Computed values

| Crystal | Space group | Method | Im(ñ) of the film at 193 nm | n (film, λ = 193 nm) |
|---|---|---|---|---|
| Sn3Ge | P-4m2 | r²SCAN, with independent particles | 2.07 | 0.64 |